Computed values

Within PET-MAD-S 1.6 (machine-learned potential), a two-dimensional structure of Nb₃WSe₈ (Cm) (1 ML) (remark: doubtful: it includes the strain energy of another functional's geometry) is found to have a heat of formation of -0.88 eV atom⁻¹.

a (110)-oriented MgTiCuIn surface (P4mm) (film 4.3 angstroms in thickness) was studied in r²SCAN, where its average nearest-neighbor distance ⟨dNN⟩ equals 2.601 Å, its geometric slab thickness excluding atomic radii equals 2.571 Å and its minimum nearest-neighbour distance equals 2.427 Å.

A C atom occupying a N lattice site (CN) (site 1 of 4) in GaAl₆N₇ (Imm2) (14.3% C-doped) was studied in revTPSS, where its calculated largest Eg near the Fermi energy equals 1.193 eV and its calculated gap between the highest occupied and lowest unoccupied levels equals 0.000 eV.

BaPdBiSb (Cmcm) was studied in PBEsol (remark: without LO-TO splitting), where its maximum zone-center phonon frequency (no LO-TO splitting) equals 181 1/cm.

a (001)-oriented α-gallium dibromide surface (film 10.0 angstroms in thickness) was studied in HSE06, where its IP equals 7.26 eV.

Within r²SCAN, a neutral vacancy on the P sublattice (VP) in UNi₂P₂ (I4/mmm) (25-atom host supercell, chemical potentials taken from the elemental phases) (remark: doubtful) is found to have a defect formation energy of 2.43 eV.

A Sb atom occupying a Te lattice site (SbTe) (site 2 of 3) in Cd₂Zn₂SeTe₃ (P3m1) (1/12 substitution) was studied in PET-OMat-S (machine-learned potential), where its substitution energy equals 1.38 eV.

La₄Y₂Sn₃N₂ (Imm2) was studied in r²SCAN, where its heat of formation equals -1.18 eV atom⁻¹.

Within HSE06, Y2PTe (R-3m) is found to have a C33 of 127.4 GPa, a C44 of 62.62 GPa and a Poisson's ratio (Voigt–Reuss–Hill average) of 0.232.

Ag₄CuIn (P4/mmm) was studied in r2SCAN+D3(BJ) (remark: doubtful), where its density of states N(E) averaged over approximately EF ± 0.4 eV equals 0.288 states/eV per atom.

Neutral antisite In on the Tl sublattice (InTl) in K₂TlInO₄ (P2/m) (32-atom host supercell, chemical potentials taken from the elemental phases) was studied in PBEsol, where its defect formation energy equals -2.18 eV.

Within r2SCAN+SOC, a neutral vacancy on the Pd sublattice (VPd) (9-fold site) in Ca₃Pd₄Bi₂ (C2/m) (36-site supercell) is found to have a density of states N(E) averaged over approximately EF ± 0.4 eV of 0.325 states/eV per atom.

Within LDA, a (111)-oriented tricopper silicide surface (Pm3̄m) (film 10.4 angstroms in thickness) (remark: doubtful: it includes the strain energy of another functional's geometry) is found to have a surface formation energy of 1.46 J/m².

Y₃MnAl₃Ge₂ (P6̄2m) was studied in PET-OMat-S (machine-learned potential) (remark: not the ground state), where its Voigt–Reuss–Hill shear modulus equals 57.35 GPa, its Young's modulus (Voigt–Reuss–Hill average) equals 134.1 GPa, its C11 equals 128.3 GPa, its C12 equals 31.05 GPa, its C13 equals 42.09 GPa and its C33 equals 120.0 GPa.

Within PBEsol, Co2In3 (P-3m1) is found to have a V/N of 17.1 Å³ per atom.

La2Co2Si (R-3m) was studied in r2SCAN+SOC, where its density of states N(E) averaged over approximately EF ± 0.4 eV equals 0.973 states/eV per atom.

A neutral B vacancy in MgB2GeO6 (R-3) (40-atom cell, from the pure elements) was studied in LDA (remark: doubtful: it includes the strain energy of another functional's geometry), where its defect formation energy equals 11.27 eV.

Within optB86b-vdW, the neutral Zn self-interstitial (Znᵢ) in CdZn₅SSe₅ (Cm) (36-atom host supercell, chemical potentials taken from the elemental phases) (remark: doubtful: it includes the strain energy of another functional's geometry) is found to have a defect formation energy of 2.06 eV.

Within PBEsol, a W atom occupying a Ti lattice site (WTi) in Ti₂InGa (P4/mmm) (1/16 substitution) is found to have a substitution energy of 1.44 eV.

Zr₂Nb₃Fe (R3̄m) was studied in LDA, where its density of states N(E) averaged over approximately EF ± 0.4 eV equals 0.962 states/eV per atom.

Within vdW-DF3-opt2, Zr substituting for Ca in CaIr2Sn2 (Cmme) (1 in 6) (remark: doubtful: it includes the strain energy of another functional's geometry) is found to have a substitution energy of 0.69 eV.

Within r2SCAN+rVV10, a neutral Co-on-Zr antisite (site 1 of 2) in HfZr3Co4 (Pmmm) (32-atom cell, from the pure elements) (remark: doubtful: it includes the strain energy of another functional's geometry) is found to have a defect formation energy of -4.61 eV.

Within vdW-DF2, a Cd atom occupying an Au lattice site (CdAu) in Pd₂Au₃In₃ (P31m) (1/9 substitution) (remark: doubtful) is found to have a density of states N(E) averaged over approximately EF ± 0.4 eV of 0.359 states/eV per atom.

CoPd₂Ni₅ (R3m) was studied in PBEsol+DMFT, where its largest lasting magnetic moment of any d shell in the paramagnetic regime equals 1.486 Bohr magnetons and its largest equal-time local magnetic moment of any d shell equals 1.854 Bohr magnetons.

Within HSE06, a (110)-oriented magnesium cyanamide surface (I4̄2d) (film 6.3 angstroms in thickness) is found to have an average nearest-neighbor distance ⟨dNN⟩ of 1.405 Å, a geometric slab thickness excluding atomic radii of 4.713 Å and a minimum nearest-neighbour distance of 1.183 Å.

a (101̄0)-oriented Au₅CuSn₆ surface (P3̄1m) (film 12.9 angstroms in thickness) was studied in LDA, where its surface formation energy equals 1.03 J/m².

A P atom occupying a C lattice site (PC) in a sheet of Nb₂CSe₂ (1/9 substitution) was studied in PET-OMAD-S (machine-learned potential), where its substitution energy equals 0.18 eV.

Pb substituting for Al in La5Pd2Al (Fmmm) (1 in 4) was studied in HSE06, where its substitution energy equals -1.03 eV.

Within r²SCAN, HfAu (Pmma) is found to have a V/N of 19.1 Å³ per atom.

Within PBEsol, a neutral vacancy on the Pd sublattice (VPd) (next to 6 Ba and 1 Rh) in Ba₆RhPd₂Au (R3) (30-site supercell) is found to have a density of states N(E) averaged over approximately EF ± 0.4 eV of 0.639 states/eV per atom.

Mg2Pd10AlGa3 (Amm2) was studied in PBEsol, where its V/N equals 14.6 Å³ per atom.

Si substituting for Sb in PoSbI (C2/m) (1 in 12) was studied in PET-MAD-S 1.6 (machine-learned potential) (remark: doubtful: it includes the strain energy of another functional's geometry), where its substitution energy equals 1.37 eV.